DFT results

Calculations on S on C's site next to Si on C's site in C (Fd-3m) (charge -1, spin 1/2, about Cs symmetry, nucleus: C with 4 C at 1.53 to 1.59 Å, 4.55 Å from the atom with the most spin) with HSE yield a smallest-magnitude principal component of the carbon-13 HFC tensor of 53.8 MHz, a ¹³C hyperfine tensor eigenvalue with the second-largest absolute value of 54.5 MHz, an A(¹³C) principal value (largest in magnitude) of 55.0 MHz and a core polarisation term of the ¹³C isotropic HFCC of 1.37 MHz.
With HSE, we obtain for the Cl_C–Fᵢ complex in 4H-SiC (4H polytype, charge -1, spin 1/2, on the hexagonal site of C, about C1 symmetry, nucleus: C with 4 Si at 1.88 to 1.90 Å, 4.4 Å from the atom with the most spin) a smallest-magnitude principal component of the carbon-13 HFC tensor of 18.3 MHz, a ¹³C hyperfine tensor eigenvalue with the second-largest absolute value of 18.4 MHz, an A(¹³C) principal value (largest in magnitude) of 23.5 MHz and a core polarisation term of the ¹³C isotropic HFCC of -1.39 MHz.